{"compound": "gaseous YHCl2", "system": "name: dichlorohydridoyttrium", "method": "binary-encounter-Bethe (BEB) theory on G0W0 levels//ωB97X-D3(BJ)", "remark": "not checked against measurements", "maximum total electron ionization cross section σ_max [Å²]": 12.1, "energy of the electron-impact ionisation cross-section maximum [eV]": 66}
{"compound": "gaseous AsMe2(NCO)", "system": "name: (isocyanato)dimethylarsine", "method": "binary-encounter-Bethe (BEB) theory on Hartree-Fock orbitals with an ωB97M-V threshold", "remark": "this method missed its lab check", "maximum total electron ionization cross section σ_max [Å²]": 13.2}
{"compound": "gaseous SiF3(acac)", "system": "name: (acetylacetonato)trifluorosilane", "method": "binary-encounter-Bethe (BEB) theory on Hartree-Fock orbitals with an ωB97M-V threshold", "remark": "this method missed its lab check", "maximum total electron ionization cross section σ_max [Å²]": 17.0}
{"compound": "gaseous WSF", "system": "name: fluorosulfidotungsten", "method": "binary-encounter-Bethe (BEB) theory on G0W0 levels//ωB97X-D3(BJ)", "remark": "not checked against measurements", "maximum total electron ionization cross section σ_max [Å²]": 10.5, "energy of the electron-impact ionisation cross-section maximum [eV]": 70}
{"compound": "gaseous Mn(OH)(CO)3", "system": "name: tricarbonyl(hydroxo)manganese", "method": "binary-encounter-Bethe (BEB) theory on G0W0 levels//ωB97X-D3(BJ)", "remark": "not checked against measurements", "maximum total electron ionization cross section σ_max [Å²]": 15.0, "energy of the electron-impact ionisation cross-section maximum [eV]": 97}
{"compound": "gaseous Sn(iPr)(NMe2)2", "system": "name: bis(dimethylamido)(isopropyl)tin", "method": "binary-encounter-Bethe (BEB) theory on Hartree-Fock orbitals with an ωB97M-V threshold", "remark": "this method missed its lab check", "maximum total electron ionization cross section σ_max [Å²]": 27.7}
{"compound": "gaseous GeHMeCl2", "system": "name: dichloro(methyl)germane", "method": "binary-encounter-Bethe (BEB) theory on G0W0 levels//ωB97X-D3(BJ)", "remark": "this method missed its lab check", "maximum total electron ionization cross section σ_max [Å²]": 13.6}
{"compound": "gaseous HfH2Cl2", "system": "name: dichlorodihydridohafnium", "method": "binary-encounter-Bethe (BEB) theory on G0W0 levels//ωB97X-D3(BJ)", "remark": "not checked against measurements", "maximum total electron ionization cross section σ_max [Å²]": 11.9, "energy of the electron-impact ionisation cross-section maximum [eV]": 67}
{"compound": "gaseous Nb(NMe2)", "system": "name: (dimethylamido)niobium", "method": "binary-encounter-Bethe (BEB) theory on G0W0 levels//ωB97X-D3(BJ)", "remark": "not checked against measurements", "maximum total electron ionization cross section σ_max [Å²]": 16.8, "energy of the electron-impact ionisation cross-section maximum [eV]": 62}
{"compound": "gaseous HfCl4(NCMe)", "system": "name: (acetonitrile)tetrachlorohafnium", "method": "binary-encounter-Bethe (BEB) theory on G0W0 levels//ωB97X-D3(BJ)", "remark": "not checked against measurements", "maximum total electron ionization cross section σ_max [Å²]": 24.5, "energy of the electron-impact ionisation cross-section maximum [eV]": 70}
{"compound": "gaseous TeH(OMe)", "system": "name: hydrido(methoxo)tellurium", "method": "binary-encounter-Bethe (BEB) theory on Hartree-Fock orbitals with an ωB97M-V threshold", "remark": "this method missed its lab check", "maximum total electron ionization cross section σ_max [Å²]": 9.45}
{"compound": "gaseous AlMe2(OCH2CF3)", "system": "name: dimethyl(2,2,2-trifluoroethoxo)aluminium", "method": "binary-encounter-Bethe (BEB) theory on G0W0 levels//ωB97X-D3(BJ)", "remark": "this method missed its lab check", "maximum total electron ionization cross section σ_max [Å²]": 18.0}